crystal, space group, system, functional, remark, optical ionization energy (vertical) for hole detrapping from charge +1 [eV]
β-Ga2O3, C2/m, "Zr on Ga's site next to a vacancy of Ga, on the Ga site with 4 O neighbours at a mean 1.84 Å and the Ga site with 4 O neighbours at a mean 1.84 Å, net spin 1 μB at charge +1 and 2 μB at charge 0, in a metastable form at charge +1", DD-r²SCAN, it has rearranged away from the named sites; one charge is never the lowest (negative U); may be a broken-symmetry spin state; the host also self-traps holes; its two charges lie on unlike sites; such values missed their lab check, 2.58